DFT (r2SCAN) gives HoSnGe (Cmcm) a colour CIELAB (L*) of 77, a colour CIELAB (a*) of 3, a colour CIELAB (b*) of 2 and a colour CIELAB (C*) of 4.
DFT (r2SCAN) predicts that V6NiRu (Pm-3) has an interband ε2 (0.5 eV) of 112, an interband ε2 (0.75 eV) of 67, an interband ε2 (1 eV) of 71, an interband ε2 (1.25 eV) of 72, an interband ε2 (1.5 eV) of 56 and an interband ε2 (2 eV) of 34.